Computed values

TaNb2N3 (space group Amm2) (+3% uniaxial strain along [010]) was studied in DFT (PBE), where its DOS near E<sub>F</sub> (about ±0.2 eV) equals 0.080 states/eV per atom.
HfMoN2 (space group P-6m2) (+2% biaxial strain in the (0001) plane) was studied in DFT (PBE), where its DOS near E<sub>F</sub> (about ±0.2 eV) equals 0.656 states/eV per atom, its strain energy equals 12.52 meV/atom and its mean biaxial stress (tension positive) equals 9.327 GPa.
Sn<sub>2</sub>CGe (space group R3m, rhombohedral) ((0001) biaxial strain, ε = +0.75%) was studied in DFT-LDA, where its DOS near E<sub>F</sub> (about ±0.2 eV) equals 0.180 states/eV per atom, its strain energy equals 0.936 meV/atom and its mean biaxial stress (tension positive) equals 1.062 GPa.
Within r2SCAN meta-GGA, Hf<sub>4</sub>N<sub>3</sub> (space group I4/mmm, tetragonal) ((001) biaxial strain, ε = +1%) is found to have a DOS near E<sub>F</sub> (about ±0.2 eV) of 0.444 states/eV per atom, a strain energy of 3.913 meV/atom and a mean biaxial stress (tension positive) of 4.546 GPa.